Calculated properties

Crystal, Symmetry, System, expt., Method, Electron affinity χ [eV]
Ca4Ta2O9, P21/c, "(10-2) surface, ending in CaO over 2 O, from the bulk band edges", -, HSE06, 0.77
Cs3CdCl5, I4/mcm, "(110) slab, Cs2Cl2-terminated, with CsCl2 beneath, from the bulk band edges", -, HSE06, 1.88
Gd3(BO3)S3, P-1, "(001) slab, S-terminated, with S and Gd beneath, from the bulk band edges", -, r2SCAN, 4.74
pyrite-type PtP2, Pa-3, "(110) surface, ending in P over Pt2P2, from the bulk band edges", -, HSE06, 3.96
marcasite-type RuP2, Pnnm, "(101) slab, P-terminated, with Ru beneath, from the bulk band edges", -, r2SCAN, 4.53
CsZn2HP2O8, Cmce, "(010) slab, terminated by half a plane of CsH, with O beneath, from the bulk band edges", -, r2SCAN, 1.08
LaTiSbO6, P312, "(11-20) slab, terminated by 2 O, with O beneath, from the bulk band edges", -, r2SCAN, 4.06
ordered Ba0.5Ca0.5O2, P-1, "(001) slab, CaO2-terminated, with O beneath, from the bulk band edges", -, r2SCAN, 0.61
ordered Mg0.25Hg0.75Te, Pmn2_1, "(010) slab, MgHgTe2-terminated, with Hg2Te2 beneath, from the bulk band edges", -, HSE06, 4.64
NiSi64, P-43m, "(110) surface, ending in NiSi16 over 16 Si, from the bulk band edges", -, r2SCAN, 4.46
Sr5Sn2P6, Pbam, "(100) surface, ending in half a plane of Sr over P, from the bulk band edges", -, r2SCAN+rVV10, 2.33
Tl2Sn2S3, C2/c, "(20-1) slab, TlSnS-terminated, with S beneath, from the bulk band edges", -, HSE06, 3.55
Sr4RhO6, R-3c, "(02-21) surface, ending in O (out of Sr2O2) over Sr2Rh, from the bulk band edges", -, r2SCAN, 2.99
Zn3BeO4, Pmn2_1, "(100) slab, O-terminated, with 2 Zn beneath, from the bulk band edges", -, HSE06, 3.41
cubic CsGeBr3, -, "(221) slab, GeBr2-terminated, with CsBr beneath, from the bulk band edges", -, HSE06, 3.93
δ-WO3, -, "(100) slab, terminated by half a plane of O, with O and W beneath, from the bulk band edges", WO3 (P21/c): electron affinity 6.4 eV, HSE06, 5.91
AlVO3, P-1, "(010) slab, O-terminated, with Al beneath, from the bulk band edges", -, r2SCAN+U, 4.48
Ag2CdSnSe3S, Cm, "(11-2) surface, ending in Ag over S, from the bulk band edges", -, HSE06, 5.15
Ca2NbN3, C2/c, "(20-1) surface, ending in N over Ca2NbN, from the bulk band edges", -, HSE06, 1.83
CO2, P4_2/mnm, "(100) slab, O-terminated, with C beneath, from the bulk band edges", -, r2SCAN+rVV10, 2.09
Bi2OSe2, P4/nmm, "(001) slab, Se-terminated, with Bi beneath, from the bulk band edges", -, r2SCAN+rVV10, 4.59
NH4Sn(SO4)F, P2_1/c, "(010) slab, SnO-terminated, with SO beneath, from the bulk band edges", -, HSE06, 1.73
C6H5Br3Se, C2/c, "(010) slab, terminated by half a plane of Br, with 2 Se beneath, from the bulk band edges", -, r2SCAN+rVV10, 4.86
ordered AgAlSe0.5S1.5, C2, "(001) slab, Ag-terminated, with Se beneath, from the bulk band edges", -, HSE06, 3.51